First-principles data

Calculations on monoclinic ZnSiO<sub>3</sub> pyroxene with r²SCAN yield a field gradient Vzz (Si) of -2.18 ×10²¹ V/m² and a field gradient's asymmetry (Si) of 0.34. With r²SCAN+rVV10, we obtain for Na<sub>3</sub>Tl<sub>2</sub>I<sub>5</sub> in No. 166 a field gradient Vzz (Tl) of -3.46 ×10²¹ V/m² and a field gradient's asymmetry (Tl) of 0.00. With r²SCAN, we obtain for MgSnSiO5 in C2/c a field gradient Vzz (Mg) of -3.47 ×10²¹ V/m², a field gradient's asymmetry (Mg) of 0.99, a quadrupole coupling size (Mg) of 16.7 MHz, a highest NQR line (Mg) of 4.42 MHz, a field gradient Vzz (Sn) of -11.5 ×10²¹ V/m² and a field gradient's asymmetry (Sn) of 0.44. With r²SCAN+rVV10, we obtain for Al<sub>2</sub>GeBr<sub>8</sub> in No. 12 a field gradient Vzz (Al) of -1.39 ×10²¹ V/m², a field gradient's asymmetry (Al) of 0.38, a quadrupole coupling size (Al) of 4.91 MHz, a highest NQR line (Al) of 1.43 MHz, a field gradient Vzz (Ge) of 1.71 ×10²¹ V/m² and a field gradient's asymmetry (Ge) of 0.70.